Computed values

hydroxylated β-Ga2O3(010), with 5.8 terminal OH and 5.8 bridging OH per nm², reaction O-H* + O-Ga(NMe2)2* → (O)2Ga(NMe2)* + HNMe2 (later ligand exchange; following O-H* + Ga(NMe2)3 → O-Ga(NMe2)2* + HNMe2; the grafted Ga is bonded to one O and one OH of the surface), 1.37 nm² cell by rev-vdW-DF2//r2SCAN+rVV10 (remark: not checked against measurements) => reaction energy to infinitely separated products (best site among those sampled) 0.82 eV
interstitial Y in amorphous Zr$_{41}$Si$_{11}$N$_{48}$, atom relaxed after insertion at the largest voids, unweighted mean over sites by DFT (r2SCAN) (remark: not checked against measurements; a learned potential made the glass; an estimate, as the glass settled further at some sites) => dissolution energy relative to bulk Y -0.99 eV